α-gallium mononitride, nearest-neighbor Sc(Ga)–Fe(Ga) pair, charge +1, spin 2, about C1 symmetry, nucleus: Fe with 4 N at 1.87 to 1.94 Å, part of the defect and with the most spin by r2SCAN on HSE06 geometries (remark: transition-metal guests' couplings missed their lab check; the orbital term is left out, and may be large) => isotropic hyperfine constant a of iron-57 -10.4 MHz, iron-57 axial hyperfine constant (A∥ − A_iso)/2 2.32 MHz
β-gallium sesquioxide, nearest-neighbor S(O)–Fe(Ga) pair, charge +2, spin 5/2, on the O site with 3 Ga at a mean 1.91 Å and the Ga site with 6 O at a mean 2.00 Å, about C1 symmetry, nucleus: Fe with 5 O at 1.94 to 2.10 Å and 1 S at 2.63 Å, part of the defect and with the most spin by PBEsol on HSE06 geometries (remark: transition-metal guests' couplings missed their lab check; the orbital term is left out, and may be large) => isotropic hyperfine constant a of iron-57 -14.7 MHz, iron-57 axial hyperfine constant (A∥ − A_iso)/2 -0.29 MHz
cubic yttrium sesquioxide (Ia-3), Fe(Y) center, charge +2, spin 3/2, on the Y site with 6 O at a mean 2.28 Å, about S6 symmetry, nucleus: Fe with 6 O at 1.94 Å, part of the defect and with the most spin by HSE06 (remark: transition-metal guests' couplings missed their lab check; the orbital term is left out, and may be large) => isotropic hyperfine constant a of iron-57 -14.1 MHz, iron-57 axial hyperfine constant (A∥ − A_iso)/2 0.47 MHz
HfSiO4 (I41/amd), Fe on Hf's site, charge 0, spin 3, about C1 symmetry, nucleus: Fe with 6 O at 1.99 to 2.14 Å, part of the defect and with the most spin by HSE06 (remark: transition-metal guests' couplings missed their lab check; the ground state is unsure; the orbital term is left out, and may be large) => isotropic hyperfine constant a of iron-57 -18.6 MHz, iron-57 axial hyperfine constant (A∥ − A_iso)/2 0.18 MHz